DFT results

Q: What does WC give for an antimony dopant on a tin site (Sb_Sn) in hexagonal SnAgSc (space group P6_3mc) (site fraction 1/12)?
A: The electronic DOS in a window of about ±0.4 eV centered on the Fermi energy is 0.345 states/eV per atom.

Q: What does MS-B86bl give for a (010)-oriented surface of orthorhombic AgSbSe (space group Pnma) (film thickness 10.7 Å)?
A: The WF is 4.72 eV.

Task: estimate the HSE06 result for a (010) film of ordered Sr0.5Ca0.5Ga (thickness: approx. 8 Å, indexing: ordered cell, substitution: Ba for outermost Ca) (remark: doubtful: this k-mesh is coarse for a metal).
Answer: WF 2.38 eV

Q: What does HSE06 give for a (100)-oriented surface of orthorhombic InTaO4 (indium tantalate) (space group Cmmm) (film thickness 10.1 Å)?
A: The specific surface energy is 2.43 J m⁻².